First-principles data

SnGe5Se2Te4 (Cm, no. 8), -2% uniaxial strain along [001] / PET-OMat-S (machine-learned potential) / strain energy 2.545 meV/atom / applied uniaxial stress (σ > 0 for tension) -1.552 GPa
TiMoRe2 (Fm-3m, no. 225), -3% biaxial strain in the (110) plane / PET-OMat-S (machine-learned potential) / strain energy 44.75 meV/atom / mean biaxial stress (tension positive) -16.56 GPa